Simulation summary

r2SCAN gives calcium- and titanium-codoped wurtzite AlN, with 16.7% and 16.7% of cation sites occupied, respectively ((0001) layer biaxially strained by +1%, one quasi-random Al32Ca8Ti8N48 structure, one polar domain) (remark: the same calculation in r2SCAN+rVV10 missed its lab check) a piezoelectric constant d33,f of a clamped film (along its normal) of 7.07 pm/V.

r2SCAN predicts that polar orthorhombic (Pca21) HfO2 with Sc on 6.25% of the cation sites and compensating vacancies on 1.56% of the O sites ((111) film at +1% biaxial strain, one quasi-random Hf30Sc2O63 cell, single domain, axis 1 the long one and 3 along the polarization as counted from fluorite) (remark: not checked against measurements) has a piezoelectric constant d33,f of a clamped film (along its normal) of -0.94 pm/V.

r2SCAN+rVV10 predicts that w-AlN:La with La at 16.7% of cation sites ((0001) layer biaxially strained by 0%, one quasi-random Al40La8N48 structure, one polar domain) (remark: this method missed its lab check) has a piezoelectric constant d33,f of a clamped film (along its normal) of 3.78 pm/V.

PBEsol predicts that polar orthorhombic (Pca21) HfO2 with Ti on 6.25% of the cation sites ((001) film at +1% biaxial strain, one quasi-random Hf30Ti2O64 cell, single domain, axis 1 the long one and 3 along the polarization as counted from fluorite) (remark: not checked against measurements) has a piezoelectric constant d33,f of a clamped film (along its normal) of -5.70 pm/V.

LDA gives wurtzite AlN with Mg on 25% of the cation sites and Ta on 12.5% of the cation sites ((0001) film at +1% biaxial strain, one quasi-random Al30Mg12Ta6N48 cell, single domain) (remark: the same calculation in r2SCAN+rVV10 missed its lab check) a piezoelectric constant d33,f of a clamped film (along its normal) of 14.77 pm/V.

r2SCAN gives w-GaN:Sc with Sc at 50% of cation sites ((0001) layer biaxially strained by -2%, one quasi-random Ga24Sc24N48 structure, one polar domain) (remark: the same calculation in r2SCAN+rVV10 missed its lab check) a piezoelectric constant d33,f of a clamped film (along its normal) of 7.63 pm/V.

PBEsol gives polar orthorhombic (Pca21) HfO2 with Y on 6.25% of the cation sites and compensating vacancies on 1.56% of the O sites ((001) film at +2% biaxial strain, one quasi-random Hf30Y2O63 cell, single domain, axis 1 the long one and 3 along the polarization as counted from fluorite) (remark: not checked against measurements) a piezoelectric constant d33,f of a clamped film (along its normal) of -5.58 pm/V.

r2SCAN+rVV10 predicts that polar orthorhombic (Pca21) ZrO2 with Ti on 6.25% of the cation sites ((111) film at +2% biaxial strain, one quasi-random Zr30Ti2O64 cell, single domain, axis 1 the long one and 3 along the polarization as counted from fluorite) (remark: not checked against measurements) has a piezoelectric constant d33,f of a clamped film (along its normal) of -0.55 pm/V.

r2SCAN+rVV10 predicts that Ti-substituted Pca2₁ HfO2, 12.5% of cation sites (biaxially strained (0%) (001) film, one Hf28Ti4O64 special quasi-random supercell, monodomain state, direction 1 the long axis and direction 3 the polar axis, with P measured from fluorite) (remark: not checked against measurements) has a piezoelectric constant d33,f of a clamped film (along its normal) of -5.01 pm/V.

r2SCAN+rVV10 gives w-GaN:Sc with Sc at 16.7% of cation sites ((0001) layer biaxially strained by +1%, one quasi-random Ga40Sc8N48 structure, one polar domain) (remark: this method missed its lab check) a piezoelectric constant d33,f of a clamped film (along its normal) of 4.99 pm/V.

PBEsol predicts that polar orthorhombic (Pca21) Hf0.5Zr0.5O2 with Ca on 3.12% of the cation sites and compensating vacancies on 1.56% of the O sites ((001) film at +2% biaxial strain, one quasi-random Zr16Hf15CaO63 cell, single domain, axis 1 the long one and 3 along the polarization as counted from fluorite) (remark: not checked against measurements) has a piezoelectric constant d33,f of a clamped film (along its normal) of -5.71 pm/V.

r2SCAN+rVV10 gives wurtzite-type ZnO (monodomain (0001) layer at a biaxial strain of -3%) (remark: not checked against measurements; may be wrong, to judge by measurements) a piezoelectric constant d33,f of a clamped film (along its normal) of 3.45 pm/V.

r2SCAN+rVV10 predicts that magnesium- and titanium-codoped wurtzite AlN, with 8.33% and 8.33% of cation sites occupied, respectively ((0001) layer biaxially strained by 0%, one quasi-random Al40Mg4Ti4N48 structure, one polar domain) (remark: this method missed its lab check) has a piezoelectric constant d33,f of a clamped film (along its normal) of 5.88 pm/V.

r2SCAN predicts that zinc- and silicon-codoped wurtzite AlN, with 16.7% and 16.7% of cation sites occupied, respectively ((0001) layer biaxially strained by -2%, one quasi-random Al32Zn8Si8N48 structure, one polar domain) (remark: the same calculation in r2SCAN+rVV10 missed its lab check) has a piezoelectric constant d33,f of a clamped film (along its normal) of 1.91 pm/V.

PBEsol gives Hf0.5Zr0.5O2:Sr (Pca2₁, 6.25% cation-site substitution, 3.12% of O sites vacant for charge balance) (biaxially strained (0%) (111) film, one Hf15Zr15Sr2O62 special quasi-random supercell, monodomain state, direction 1 the long axis and direction 3 the polar axis, with P measured from fluorite) (remark: not checked against measurements) a piezoelectric constant d33,f of a clamped film (along its normal) of -3.42 pm/V.

r2SCAN gives w-GaN:Gd with Gd at 16.7% of cation sites ((0001) layer biaxially strained by +2%, one quasi-random Ga40Gd8N48 structure, one polar domain) (remark: the same calculation in r2SCAN+rVV10 missed its lab check) a piezoelectric constant d33,f of a clamped film (along its normal) of 5.77 pm/V.

PBEsol gives cation-deficient wurtzite Al0.75Sc0.25N with 2.08% of cation sites vacant to compensate Si on 6.25% of cation sites ((0001) layer biaxially strained by -2%, one quasi-random Al32Sc12Si3N48 structure, one polar domain) (remark: the same calculation in r2SCAN+rVV10 missed its lab check) a piezoelectric constant d33,f of a clamped film (along its normal) of 6.60 pm/V.

r2SCAN gives ZrO2:Mg (Pca2₁, 3.12% cation-site substitution, 1.56% of O sites vacant for charge balance) (biaxially strained (-1%) (111) film, one Zr31MgO63 special quasi-random supercell, monodomain state, direction 1 the long axis and direction 3 the polar axis, with P measured from fluorite) (remark: not checked against measurements) a piezoelectric constant d33,f of a clamped film (along its normal) of -3.15 pm/V.

r2SCAN predicts that Hf0.5Zr0.5O2:Lu (Pca2₁, 6.25% cation-site substitution, 1.56% of O sites vacant for charge balance) (biaxially strained (0%) (111) film, one Hf15Zr15Lu2O63 special quasi-random supercell, monodomain state, direction 1 the long axis and direction 3 the polar axis, with P measured from fluorite) (remark: not checked against measurements) has a piezoelectric constant d33,f of a clamped film (along its normal) of -1.83 pm/V.

LDA gives HfO2:Er (Pca2₁, 6.25% cation-site substitution, 1.56% of O sites vacant for charge balance) (biaxially strained (+2%) (001) film, one Hf30Er2O63 special quasi-random supercell, monodomain state, direction 1 the long axis and direction 3 the polar axis, with P measured from fluorite) (remark: not checked against measurements) a piezoelectric constant d33,f of a clamped film (along its normal) of -5.38 pm/V.

r2SCAN+rVV10 predicts that polar orthorhombic (Pca21) Hf0.5Zr0.5O2 with Ga on 12.5% of the cation sites and Nb on 12.5% of the cation sites (stress-free, one quasi-random Hf12Zr12Ga4Nb4O64 cell, single domain, axis 1 the long one and 3 along the polarization as counted from fluorite) (remark: not checked against measurements; functionals disagree widely) has a piezoelectric constant d33,f of a clamped film (along c) of -5.71 pm/V.

LDA gives oxygen-deficient ferroelectric o-phase ZrO2 (Pca2_1), uncompensated, O-site vacancy fraction 1.56% (epitaxial (111) film, -2% in-plane biaxial strain, Zr32O63 supercell, single domain, 1 = long axis, 3 = direction of P with fluorite as reference) (remark: not checked against measurements) a piezoelectric constant d33,f of a clamped film (along its normal) of -3.22 pm/V.

r2SCAN gives polar orthorhombic (Pca21) Hf0.5Zr0.5O2 with Ga on 6.25% of the cation sites and compensating vacancies on 1.56% of the O sites ((001) film at -2% biaxial strain, one quasi-random Hf15Zr15Ga2O63 cell, single domain, axis 1 the long one and 3 along the polarization as counted from fluorite) (remark: not checked against measurements) a piezoelectric constant d33,f of a clamped film (along its normal) of -0.84 pm/V.

PBEsol gives w-Al0.75Sc0.25N:Ga with Ga at 8.33% of cation sites ((0001) layer biaxially strained by +1%, one quasi-random Al32Sc12Ga4N48 structure, one polar domain) (remark: the same calculation in r2SCAN+rVV10 missed its lab check) a piezoelectric constant d33,f of a clamped film (along its normal) of 12.31 pm/V.

r2SCAN+rVV10 gives w-Al0.75Sc0.25N:Y with Y at 8.33% of cation sites ((0001) layer biaxially strained by -1%, one quasi-random Al32Sc12Y4N48 structure, one polar domain) (remark: this method missed its lab check) a piezoelectric constant d33,f of a clamped film (along its normal) of 8.72 pm/V.

LDA gives N-substituted o-HfO2 (Pca2₁, polar) with N on 3.12% of anion sites and compensating vacancies on 1.56% of O sites (epitaxial (001) film, +2% in-plane biaxial strain, Hf32O61N2 supercell, single domain, 1 = long axis, 3 = direction of P with fluorite as reference) (remark: not checked against measurements) a piezoelectric constant d33,f of a clamped film (along its normal) of -4.52 pm/V.

LDA predicts that cation-deficient wurtzite AlN with 2.08% of cation sites vacant to compensate Hf on 6.25% of cation sites ((0001) layer biaxially strained by -1%, one quasi-random Al44Hf3N48 structure, one polar domain) (remark: the same calculation in r2SCAN+rVV10 missed its lab check) has a piezoelectric constant d33,f of a clamped film (along its normal) of 4.78 pm/V.

LDA gives Ge/Ti co-substituted Pca2₁ Hf0.5Zr0.5O2 (Ge on 6.25% of cation sites, Ti on 6.25% of cation sites) (zero external stress, one Hf14Zr14Ge2Ti2O64 SQS supercell, one domain, index 1 for the long axis and 3 for the polar axis, pointing along P relative to fluorite) (remark: not checked against measurements; functionals disagree widely) a piezoelectric constant d33,f of a clamped film (along c) of -5.73 pm/V.

r2SCAN gives HfO2:Ba (Pca2₁, 3.12% cation-site substitution, 1.56% of O sites vacant for charge balance) (biaxially strained (0%) (001) film, one Hf31BaO63 special quasi-random supercell, monodomain state, direction 1 the long axis and direction 3 the polar axis, with P measured from fluorite) (remark: not checked against measurements) a piezoelectric constant d33,f of a clamped film (along its normal) of -3.37 pm/V.

r2SCAN gives wurtzite AlN with B on 8.33% of the cation sites ((0001) film at -3% biaxial strain, one quasi-random Al44B4N48 cell, single domain) (remark: the same calculation in r2SCAN+rVV10 missed its lab check) a piezoelectric constant d33,f of a clamped film (along its normal) of 1.35 pm/V.

r2SCAN gives magnesium- and silicon-codoped wurtzite GaN, with 16.7% and 16.7% of cation sites occupied, respectively ((0001) layer biaxially strained by 0%, one quasi-random Ga32Mg8Si8N48 structure, one polar domain) (remark: the same calculation in r2SCAN+rVV10 missed its lab check) a piezoelectric constant d33,f of a clamped film (along its normal) of 2.39 pm/V.

LDA predicts that calcium- and silicon-codoped wurtzite AlN, with 8.33% and 8.33% of cation sites occupied, respectively ((0001) layer biaxially strained by -1%, one quasi-random Al40Ca4Si4N48 structure, one polar domain) (remark: the same calculation in r2SCAN+rVV10 missed its lab check) has a piezoelectric constant d33,f of a clamped film (along its normal) of 4.22 pm/V.